Calculated properties

When TiIr2Cu (space group P4/mmm) is calculated with DFT-r2SCAN, the 11 component of the elastic stiffness tensor in Voigt notation is 380 GPa, the 12 component of the elastic stiffness tensor in Voigt notation is 188 GPa, the 13 component of the elastic stiffness tensor in Voigt notation is 217 GPa, the 33 component of the elastic stiffness tensor in Voigt notation is 335 GPa, the 44 component of the elastic stiffness tensor in Voigt notation is 145 GPa and the 66 component of the elastic stiffness tensor in Voigt notation is 159 GPa. When ErPtBi (space group F-43m) is calculated with DFT-r2SCAN (remark: 4f levels left out), the computed SOC-corrected band gap is 0.00 eV. We ran DFT-r2SCAN on AgCuO2 (space group P63/mmc) and found that its ΔH$_{f}$ is -0.51 eV/atom. We ran DFT-r2SCAN on Zr$_{2}$Sn (space group P4/nmm) and found that its N(E$_{F}$) with SOC is 0.60 per eV per atom.